HSE06@PBE predicts that Zn$_{2}$SeTe (space group P3m1, #156) (+2% uniaxial strain along [0001]) has a calculated VBM–CBM gap of 1.14 eV. When unstrained ZnSe0.5Te0.5 (alloy, F-43m) is measured, the band gap is 2.12 eV.
MACE-MPA-0 (machine-learned potential) gives Pb2HfTaO6 (space group P4/mmm) a volume of 14.0 Å³ per atom.